Simulation summary

With HSE06+BSE, we obtain for triclinic CsRbP₂O₅ in P1 an exciton binding energy (lowest direct state) of 2.341 eV, a photon energy of the first optically allowed exciton resonance of 3.501 eV and an index of refraction at 589 nm (excitons included) of 1.698.
With PET-OMAD-S (machine-learned potential), we obtain for trigonal Cd₂SnS₂Te in P3̄m1 a bulk modulus of 63 GPa.
Calculations on tetragonal Ba₂YFe₃O₈ in P4/mmm with GGA-PBEsol yield a net magnetization of 0.78 μB per atom.
Calculations on Cu3Mo13 in Amm2 (+1.5% shear strain between [100] and [001]) with HSE yield a calculated VBM–CBM gap of 0.00 eV.